Crystal, System, Theory, Remark, "Activation energy for permeation, from the gas phase to the top of the easiest path through the glass [eV]", Migration energy E_m (deepest site to the peak of the lowest-barrier path across the glass) [eV]
non-crystalline Al3O3N, "one triplet O2 molecule, in the limiting constriction of one cell, whose centre lies 1.08 Å from the nearest atom of the undistorted network, shortest contact 2.01 Å for O···Al", rev-vdW-DF2 on r2SCAN+rVV10 geometries, "not checked against measurements; a learned potential made the glass; bonds of the glass change; the search can miss sites where the gas takes an electron or reacts; for the intact gas, which may also react with the glass; the gas is partly an ion, which semilocal DFT favours; some of the gas's spin passes to the glass; the barrier is only a lower bound for its path", 3.31, 1.59